Mg2Cd2Te3Se (C2), Ce on Cd's site, in the growth that favours it most
functional: r2SCAN+rVV10 with HSE06 band edges
remark: further charges may be stable
formation energy with Fermi level at valence band top (charge +2): 0.34 eV
formation energy with Fermi level at valence band top (charge +1): -0.02 eV
formation energy with Fermi level at valence band top (charge 0): 2.16 eV

gamma-tellurium(IV) oxide, Li interstitial defect (Li_{i})
functional: r2SCAN with HSE06 band edges
remark: further charges may be stable
transition level above valence band (+1/0): 3.33 eV
transition level below conduction band (+1/0): 0.91 eV

CaV2O4 (C2221, #20), (001) surface plane, O termination above V and, on the other side, CaO termination above O
functional: r2SCAN+U
mean surface energy: 1.56 J/m²
filled surface states above valence top: 0.23 eV
mean tensile surface stress averaged over directions: -0.3 N/m

Ag4MnSb2S6 (P21/c, #14), (001) surface plane, S termination above Sb
functional: r²SCAN
outer atoms move out from slab middle (S): -0.15 Å

Cu3PSe4 (copper selenophosphate) (I-42m, #121), (110) surface plane, CuPSe2 termination above Se, from the bulk band edges
functional: HSE06
electron affinity: 5.11 eV

epsilon-Ag2V4O11 (C2/m)
functional: r2SCAN with HSE06 band edges
p type limit above valence band: 1.04 eV
n type limit below conduction band: -0.43 eV

MgZnSe2 (Pmn21), Li on Mg's site, in the growth that favours it most
functional: r2SCAN+rVV10 with HSE06 band edges
remark: further charges may be stable
formation energy with Fermi level at valence band top (charge 0): 1.01 eV
formation energy with Fermi level at valence band top (charge -1): 1.58 eV

wurtzite boron monophosphide, Cu interstitial defect (Cu_{i})
functional: HSE06
transition level above valence band (+1/0): 1.65 eV
transition level below conduction band (+1/0): 0.06 eV